Crystal, Space group, System, Method, Remark, Result
YScAl2N4, Cmmm, -, TPSS, doubtful: it includes the strain energy of another functional's geometry, formation enthalpy -1.29 eV per atom
YB6, Pm-3m, "neutral Y vacancy, 28-atom cell", DFT-LDA, doubtful, average DOS within approximately ±0.4 eV of the Fermi level 0.059 states/eV per atom
AlGa₂NAs₂, Imm2, "(010)-oriented surface, thickness t = 5.7 Å", DFT (PBE), -, workfunction 4.48 eV
4H(b)-tantalum diselenide, -, "neutral Ta vacancy (V(Ta)) (site 2 of 2), 36-atom supercell", PBE+D3(BJ), -, average DOS within approximately ±0.4 eV of the Fermi level 0.529 states/eV per atom
SnGe₂Se₃, P3m1, -, DFT (PBEsol), -, formation enthalpy -0.31 eV per atom
Sc₂LaS₃, Immm, -, DFT (PBEsol), -, mean separation ⟨d⟩ between scandium and its 6 closest neighbors 2.650 Å
PtCoSi₄, R3̄m, "(112̄0)-oriented surface, thickness t = 3.9 Å", DFT (PBEsol), -, average nearest-neighbour interatomic distance 2.314 Å; vertical distance between the film's topmost and bottommost nuclei 1.982 Å; separation of the closest pair of atoms 2.269 Å
Mn₂CaSe₄, Fd3̄m, -, vdW-DF, not the ground state, magnetic moment 1.14 μB per atom
TiHfSbP, P6₃mc, -, PET-OMat-S (machine-learned potential), -, shear modulus (VRH average) 68.10 GPa; VRH-averaged elastic modulus E 170.7 GPa; C11 177.0 GPa; C12 70.98 GPa; C13 88.00 GPa; C33 195.1 GPa
Ge3Si2C3, P3m1, "neutral O interstitial, 32-atom cell", PBE+D3(BJ), -, average DOS within approximately ±0.4 eV of the Fermi level 0.110 states/eV per atom
Sc₂S₂Se, I4̄m2, "(100)-oriented surface, thickness t = 11.3 Å", r2SCAN meta-GGA, -, conduction band minimum below the vacuum level 5.62 eV
Zr₃HfO₈, Amm2, "neutral O vacancy (V(O)) (site 4 of 6), 24-atom host supercell, chemical potentials taken from the elemental phases", r2SCAN meta-GGA, -, E_f 6.35 eV